Calculated properties

With MACE-MPA-0 (machine-learned potential), we obtain for ZrCr2Mn (space group F-43m) (on the lattice of TiCr2Mn) (remark: without LO-TO splitting) a highest optical phonon frequency at Γ of 259 cm⁻¹.
Calculations on CaClI (space group C2/m) (-1.5% uniaxial strain along [001]) with PBEsol+D3 (remark: without LO-TO splitting) yield a highest optical phonon frequency at Γ of 250 cm⁻¹.
With MACE-MPA-0 (machine-learned potential), we obtain for monoclinic NbAl₂KO₆ (space group C2/m) (remark: without LO-TO splitting) a highest optical phonon frequency at Γ of 867 cm⁻¹.
With r²SCAN, we obtain for monoclinic ScYC (space group P2/m) (+2.4% [010] uniaxial strain) (remark: without LO-TO splitting) a highest optical phonon frequency at Γ of 542 cm⁻¹.